crystal	case	method	remark	result
the N-terminated rock-salt TaN(111) / Al-terminated θ-CuAl2(110) junction	listed from the bottom up, matched at 7:3 surface cells, strained by up to 1.6%, each crystal's close-packed rows turned from the last one's by 17°	r2SCAN + Landauer transport	this method missed its lab check on sharp joins of pure metals; an idealized interface; a layer is distorted or partly rebuilt	ASR (area-specific resistance) 6.30 fΩ m²; G/A (Landauer) 0.1396 ×10¹⁵ S/m²
N-terminated rock-salt TaN(111) / MnP-type NiSi(010) junction	stack given from the bottom upwards, 10:3 matched surface cells, coherency strain up to 1.7%, azimuthal misorientation 7° between successive crystals' close-packed rows	PBEsol + spin-orbit coupling + Landauer transport	the same calculation in r2SCAN missed its lab check on sharp joins of pure metals; an idealized interface; a form of nearly equal energy has another resistance; a layer is distorted or partly rebuilt	ASR (area-specific resistance) 4.28 fΩ m²; average electron reflection probability on incidence from the upper NiSi 67.2 %; G/A (Landauer) 0.1819 ×10¹⁵ S/m²
Σ89 (994)[1-10] symmetric tilt grain boundary in bcc Ta	-	PBEsol + Landauer transport	the same calculation in r2SCAN missed its lab check; may depend on the cell's size	ASR (area-specific resistance) 0.957 fΩ m²; electron reflection coefficient R (mean) 62.7 %; G/A (Landauer) 0.6556 ×10¹⁵ S/m²